First-principles data

crystal  space group  functional  remark  E_f [eV per atom]
Ge5SSe3Te  I4mm  r²SCAN  -  -0.10
Ag2LuGaSe2Te2  C2  MS-PBEl  -  -0.58
SnCuP  P-62m  PET-OMAD-S (machine-learned potential)  -  0.12
BaSr2S3  P-3m1  r²SCAN  -  -2.44
BaSr2H3O3Br3  R3  LDA  -  -2.42
Sn3VS7Te  P3m1  LDA  doubtful: it includes the strain energy of another functional's geometry  -0.62
CdZn4Se2Te3  R3m  r²SCAN  -  -0.65
LuGeS  P4/nmm  PET-MAD-S 1.6 (machine-learned potential)  -  -1.48
SrMg2Cu2  I4/mmm  optB88-vdW  -  -0.15
Ta2NbCo6Ga3  Immm  r²SCAN  -  -0.38
Ba2SrNa  F-43m  LAK  -  0.08
WMoRu2  P4/mmm  HSE06  doubtful: it includes the strain energy of another functional's geometry  0.08